α-quartz silica, B atom occupying a Si lattice site, charge 0, spin 1/2, about C1 symmetry, nucleus: Si with 4 O at 1.61 to 1.62 Å, 4.18 Å from the atom with the most spin / HSE06 (remark: the isotropic part lacks core polarization) / smallest-magnitude principal value of the ²⁹Si hyperfine tensor: 0.72 MHz / intermediate-magnitude principal value of the ²⁹Si hyperfine tensor: 1.24 MHz / ²⁹Si A-tensor eigenvalue of greatest magnitude: 1.26 MHz
4H-silicon carbide, C monovacancy paired with a Si monovacancy, 4H polytype, charge 0, spin 1, on the hexagonal site of Si and the quasi-cubic site of C, about Cs symmetry, nucleus: Si with 4 C at 1.83 to 1.91 Å, 1.83 Å from the atom with the most spin, mean of 2 alike, the 3rd highest in isotropic coupling's size of 3 such / HSE06 (remark: the ground state is unsure; the isotropic part lacks core polarization) / smallest-magnitude principal value of the ²⁹Si hyperfine tensor: 8.20 MHz / intermediate-magnitude principal value of the ²⁹Si hyperfine tensor: 9.49 MHz / ²⁹Si A-tensor eigenvalue of greatest magnitude: 10.2 MHz
diamond cubic silicon (#227), substitutional Ge atom paired with a substitutional Zn atom, charge +1, spin 3/2, about C3v symmetry, nucleus: Si with 4 Si at 2.36 Å, 5.95 Å from the atom with the most spin, mean of 6 alike / HSE06 (remark: the ground state is unsure; probably depends on the cell's size; sensitive to the k-mesh; the isotropic part lacks core polarization) / smallest-magnitude principal value of the ²⁹Si hyperfine tensor: -0.91 MHz / intermediate-magnitude principal value of the ²⁹Si hyperfine tensor: -0.93 MHz / ²⁹Si A-tensor eigenvalue of greatest magnitude: -5.78 MHz
β-Si3N4 (P63/m), P on N's site, charge -1, spin 1/2, on the N site with 3 Si at a mean 1.74 Å, about C1 symmetry, nucleus: Si with 3 N at 1.75 to 1.76 Å, 1 P at 2.18 Å and 1 Si at 2.45 Å, with the most spin / HSE06 (remark: this charge is never the stable one; the isotropic part lacks core polarization) / smallest-magnitude principal value of the ²⁹Si hyperfine tensor: -238 MHz / intermediate-magnitude principal value of the ²⁹Si hyperfine tensor: -239 MHz / ²⁹Si A-tensor eigenvalue of greatest magnitude: -341 MHz
disilicon dinitride oxide (Si$_2$N$_2$O) (#36), C atom occupying a N lattice site paired with a C atom occupying a N lattice site, charge +1, spin 1/2, about C1 symmetry, nucleus: Si with 1 O at 1.62 Å, 2 N at 1.71 to 1.72 Å and 1 C at 1.83 Å, 1.83 Å from the atom with the most spin / HSE06 (remark: this charge is never the stable one; the isotropic part lacks core polarization) / smallest-magnitude principal value of the ²⁹Si hyperfine tensor: 24.6 MHz / intermediate-magnitude principal value of the ²⁹Si hyperfine tensor: 27.1 MHz / ²⁹Si A-tensor eigenvalue of greatest magnitude: 29.0 MHz
zinc-blende SiGe (#216), C in an interstitial position, an ordered alloy, charge -1, spin 1/2, about Cs symmetry, nucleus: Si with 4 Ge at 2.38 to 2.40 Å, 5.74 Å from the atom with the most spin, mean of 4 alike / HSE06 (remark: the isotropic part lacks core polarization) / smallest-magnitude principal value of the ²⁹Si hyperfine tensor: -19.4 MHz / intermediate-magnitude principal value of the ²⁹Si hyperfine tensor: -19.7 MHz / ²⁹Si A-tensor eigenvalue of greatest magnitude: -23.7 MHz